Zr4MoC5 in R-3m, neutral carbon monovacancy (V_C) (site 3 of 3), 30-atom simulation cell, with respect to the elemental phases / PET-MAD-S 1.6 (machine-learned potential) / defect formation energy: -0.68 eV
Mo4SeS7 in Cm, neutral selenium-on-sulfur antisite defect (Se_S) (site 2 of 7), 24-atom simulation cell, with respect to the elemental phases / DFT (LDA) (remark: doubtful: it includes the strain energy of another functional's geometry) / defect formation energy: 0.75 eV